Computed values

Within harmonic transition-state theory on RPBE//rev-vdW-DF2, the reaction (Cp)* → cyclo[CCHCHCHCH]* + H* on Si-terminated C49-TiSi2(021) (axes a < c < b) is found to have a log10 of the forward rate constant in s⁻¹ at 200 °C of 6.3, a log10 of the forward rate constant in s⁻¹ at 300 °C of 7.5, a log10 of the forward rate constant in s⁻¹ at 400 °C of 8.4 and a log10 of the reverse rate coefficient in s⁻¹ per surface site at 300 °C, for unit coverages of the reacting species of 8.2.
an isolated pair of neutral Ne and Ca atoms (lowest electronic state found, spin-unrestricted) was studied in scalar-relativistic r²SCAN (remark: spin-contaminated, so the true ground state's may differ), where its Nα − Nβ at R = 0.5 Å equals 2.
Si-site Cl at the coincidence heterointerface of CoSi₂(111) (Si termination) with Ti(0001) (interfacial solute density of one atom per 0.86 nm², 7:12 surface cells in coincidence at 10.9°, titanium layer strained by -2.2% and -2.2%) was studied in r2SCAN (remark: this method missed its lab check; an idealized interface, with no sites tried inside the Ti; the partner has distorted; the fracture surfaces are metastable; the host has moments that may be an artifact; the interface was relaxed in a higher electronic state; the conductor would break within itself first), where its Rice-Wang ΔW_sep per solute, solute retained on the cleaved CoSi₂ surface (< 0 embrittling) equals -1.32 eV and its change in Griffith work of interfacial separation due to the solute, per unit area, solute on the CoSi₂ free surface after cleavage equals -0.25 J m-2.
Within scalar-relativistic Hartree-Fock, the Si + Mn system (two neutral atoms in free space) (lowest state found, referenced to the free atoms) (remark: not checked against measurements) is found to have an interaction energy at a separation of 1 Å of 66.54 eV, an interaction energy at a separation of 1.1 Å of 43.34 eV, an interaction energy at a separation of 1.2 Å of 29.25 eV, an interaction energy at a separation of 1.3 Å of 20.41 eV, an interaction energy at a separation of 1.4 Å of 14.62 eV and an interaction energy at a separation of 1.5 Å of 10.61 eV.
A H_{O} center in zincite (ZnO) (best-case growth conditions for incorporation, μ_H = -0.71 eV and μ_O = -3.28 eV with the elemental standard states as zero) was studied in r²SCAN with HSE06 band edges + a hydrogenic model with r²SCAN's band mass (remark: not checked against measurements), where its formation energy in the 0 charge state with the Fermi level at the valence band maximum equals 1.62 eV.
Within LAK ΔSCF on r²SCAN geometries, the O atom (of those within 4 Å) whose 1s level changes most at an O vacancy holding one H (charge -1; with two electrons trapped on metals) in amorphous In-Zn oxide (In:Zn = 1:5) (remark: not checked against measurements; a learned potential made the glass; most sites may ionize in a larger cell; most sites are probably less stable than at charge +1) is found to have a 1-standard-deviation spread of the O 1s XPS chemical shift over 5 sites of 0.28 eV.
An In atom (with a share of the trapped electrons; neighbours O at 2.11, 2.12, 2.26 and 2.41 Å; nearest metal Ga at 2.64 Å; 4.52 Å from the defect) at interstitial H (charge -1; as a hydroxyl; nearest metals Ga at 2.4 Å, Zn at 2.6 Å, In at 2.8 Å, Ga at 3.1 Å and Zn at 3.3 Å) in amorphous form of InGaZnO₄ was studied in LAK ΔSCF on r²SCAN geometries (remark: not checked against measurements; a learned potential made the glass; metals trap two of the electrons, and in HSE06 such forms are almost never as stable as charge +1; includes a lasting rearrangement of the glass; without the cell's charged background, about 0.2 eV higher per unit of positive charge), where its In 3d XPS binding energy shift vs. the mean over In atoms in the defect-free film equals -0.32 eV.
The reaction Si-C + HF → Si-F + H-C of one molecule with one Si-C bond in amorphous Si₄₀O₄₀N₁₈C₁₀H₁₄ cell representing SiOCN with 11 at.% H (at one 1.84 Å bond picked for a low transition state, with the attacked Si bonded to 2 O, 1 N and 1 C, and the leaving C to 4 Si at angles of 96°, 103° and 119° to the bond, with the molecule beside it, before it reacts) was studied in r²SCAN+rVV10 (remark: the glass is a bond-switching model), where its internuclear distance r between the attacked silicon and the leaving carbon equals 1.84 Å, its d(Si–F) between the attacked atom and the F from the molecule equals 6.29 Å, its separation of the migrating hydrogen from the molecule-derived fluorine equals 0.95 Å and its internuclear distance r from the migrating H to the leaving-group C equals 7.18 Å.
Within DD-r²SCAN, interstitial F in zinc-blende SiGe (F-43m) (an ordered alloy, net spin 0 μB at charge +1 and 1 μB at charge 0) (remark: the same atoms are lower as another defect; one charge is never the lowest (negative U); such barriers missed their lab check, and real ones can be far lower) is found to have a Marcus electron-capture barrier, q = +1 of 0.00 eV, a classical hole-capture energy barrier from the crossing of the configuration-coordinate curves, initial charge 0 of 0.20 eV and a nonradiative hole capture barrier in the Marcus approximation, charge state 0 before capture of 0.27 eV.
Within TASK on r²SCAN+rVV10 geometries, 2H-WS2 (P63/mmc) with Ta on 12.5% of the W sites (2.3×10²¹ cm⁻³) (bulk layered crystal, periodic array of neutral dopants, at the undoped r2SCAN+rVV10 lattice, no spin-orbit coupling) (remark: not checked against measurements) is found to have a number of valence-band holes per acceptor of 1.
Sc replacing Mo at the coherent twin interface with (112) twin plane in Mo (#229) was studied in r2SCAN, where its Bader charge on Sc at the site closest to the fault plane equals 1.39 e, its nearest-neighbor distance of Sc on the site nearest the fault plane equals 2.79 Å, its Q_Bader(Sc), far from the fault equals 1.36 e, its distance between Sc and its closest neighboring atom, far from the fault equals 2.776 Å and its ΔV_rel at a site remote from the fault plane equals 3.0 Å³.
A Co_{Zr} center in ZrB₂ (#191) (rich limits from the elemental reference phases or the onset of spontaneous vacancy formation, neglecting secondary compound phases) was studied in RPBE on r²SCAN geometries (remark: not checked against measurements; may not be converged with the cell's size), where its Co impurity formation energy in the Zr-rich limit, referenced to bulk Co equals 4.44 eV and its Co impurity formation energy in the B-rich limit, referenced to bulk Co equals 1.45 eV.
HfO₂ in the monoclinic P21/c phase, Al substituting on 12.5% of cation sites and F on 6.25% of anion sites (zero external stress, random alloy modelled by one Hf₂₈Al₄O₆₀F₄ SQS) was studied in r2SCAN, where its mean static dielectric constant at fixed strain equals 17.2, its ε_min^S (static, smallest principal value) equals 14.4, its intermediate principal component of the static permittivity tensor (clamped) equals 17.8 and its maximum principal value of the clamped static dielectric tensor (constant strain) equals 19.4.
Within r²SCAN on r²SCAN+rVV10 geometries, an unsupported (011) nanosheet comprising 8 cationic layers of m-HfO₂ (P21/c) (37 Å² surface cell, 1 HCl added to each of the top and bottom faces) (remark: not checked against measurements; sensitive to the arrangement of H) is found to have a magnitude of the vacuum-level offset between the two faces of 0.00 eV.
Tricarbonyl(trimethylenemethane)ruthenium adsorbed on a full inhibitor layer of benzotriazole (bound by benzotriazole → C6H4N3* + ½ H2; 5.0 per nm²), less one molecule per cell, on bare TiN(100) (1.78 nm² cell, gas at 10 Pa) was studied in transition-state theory on optB88-vdW//r²SCAN+rVV10 (remark: not checked against measurements; with estimated vibrations), where its lg θeq for molecular adsorption at 250 °C, with no reactions considered equals -9.0.
Within HSE06 ΔSCF on r²SCAN geometries, C_{Si}-C_{Si} in beta-Si₃N₄ (charge -2, atom: N with 2 Si at 1.62 Å, 2.7 Å from the defect) (remark: such values missed their lab check) is found to have a N 1s BE shift referenced to the same crystallographic site in the pristine host of -3.43 eV and a ΔEB(N 1s) relative to the perfect-crystal N site average of -3.33 eV.
aqueous-phase scission of the silicon–nitrogen bond in Si(OH)₃-NHSi(CH₃)₃ (a molecular model for SiCN) by the OH⁻ ion (3 additional explicit water molecules, 1 M etchant, associative mechanism) was studied in PBE0-D3(BJ)/SMD//B3LYP-D4 (remark: this method missed its lab check), where its free energy of the pre-reaction complex with respect to the isolated reactants at 25 °C equals -6.5 kJ/mol, its ΔG of TS1 for Si-O bond formation at 25 °C with respect to the separate reactants equals 47.7 kJ/mol, its ΔG for forming the first intermediate, an adduct, from the separate reactants at 25 °C equals 31.2 kJ/mol, its relative Gibbs energy of TS2 (hydrogen transfer, 25 °C, separated reactants as zero) equals 54.0 kJ/mol, its second-intermediate free energy referenced to the free reactants (adduct, 25 °C) equals 35.5 kJ/mol and its TS3 free energy vs. free reactants (H transfer with Si-N bond rupture, 25 °C) equals 39.9 kJ/mol.
tetragonal P42/nmc HfO₂ with Si substituting 3.12% of the cations (zero external stress, random alloy modelled by one Hf₃₁SiO₆₄ SQS) was studied in HSE06 (remark: not checked against measurements; the tetragonal cell is distorted, and is tetragonal only on average), where its calculated energy band gap (counting any defect levels) equals 6.11 eV.
Within r2SCAN, interstitial O in amorphous In-Zn oxide (In:Zn = 1:3) (at a site where it rests at charge 0 as a peroxide ion, with O bonded to Zn at 1.98 Å, In at 2.13 Å, and O bonded to Zn at 1.95 Å, Zn at 2.16 Å, Zn at 2.19 Å, Fermi level at the conduction band minimum, against ½O2) (remark: a learned potential made the glass; not checked against measurements, and a related check on crystals missed; a single hole may be bound too weakly; one site in one model) is found to have an energy required to form the defect in charge state -1 of -0.01 eV.
P21/c ZrO₂ with 9.38% of the cations replaced by Be, charge-balanced by O vacancies at 4.69% site concentration (zero external stress, random alloy modelled by one Zr₂₉Be₃O₆₁ SQS) was studied in PBEsol (remark: not checked against measurements), where its orientationally averaged ε∞ equals 5.00.
Within B2GP-PLYP-D3(BJ)//ωB97X-D3(BJ), the gas-phase dissociative ionization e⁻ + MgCl(NHtBu) → Mg(NHtBu) + Cl⁺ + 2 e⁻ (remark: not checked against measurements) is found to have a thermodynamic threshold energy at 0 K of 17.70 eV.
Within ωB97M-V//ωB97X-D3(BJ), the gas-phase dissociation BHEt → BEt + H (remark: not checked against measurements) is found to have a bond dissociation energy D_0 of 3.11 eV.
Within LAK + Boltzmann transport, Si-terminated fluorite CoSi2(111) under a thin melt-quenched Al2O3 layer (51 overlayer atoms per nm² in a surface cell of 147 Å², substrate cut with the next (Co) layer 0.77 Å below its top layer, 2 samples averaged) (remark: the same calculation in r2SCAN missed its lab check on pure metals; a learned potential made the layer) is found to have a diffusivity of surface scattering, 1 - p (0 if perfectly specular) of 0.829 and a thickness-normalised excess resistivity Δρ·d for one surface of a thick film of 15.79 μΩ cm nm.
gaseous MoClBr4 (name: tetrabromochloromolybdenum) was studied in ωB97X-D3(BJ), where its Mo–Cl distance equals 2.165 Å, its Mo–Br interatomic distance (central atom to ligand) equals 2.406 Å, its smallest Br–Mo–Br bond angle equals 85 °, its largest Br–Mo–Br bond angle equals 147 °, its θ_min(Br–Mo–Cl) equals 107 ° and its ∠(Br–Mo–Cl)_max equals 108 °.